compound  space group  method  energy of formation [eV per atom]
C12H12ClNO5  P2_1  r2SCAN+rVV10  -0.37
Mn5 Pd1 S8  F-43m  r2SCAN meta-GGA  -0.84